DFT results

amorphous InGaZnO4 (a-InGaZnO4), O atom (neighbours Ga at 1.82 Å (which has 4 O), Zn at 1.93 Å (4 O), In at 2.11 Å (5 O)), quenched, defect-free, sample ID 4; HSE06 ΔSCF on r2SCAN geometries (remark: not checked against measurements; a learned potential made the glass); O 1s core-level binding energy shift relative to the O average in the defect-free film -0.09 eV